| Formula | Space group | Functional | Remark | Energy of mixing ΔE_mix (reference states: CaTiO₃ and SrTiO₃, both in space group Imma) [meV/atom] |
|---|---|---|---|---|
| SrCaTi₂O₆ | Imm2, #44 | WC | doubtful: it includes the strain energy of another functional's geometry | 8.358 |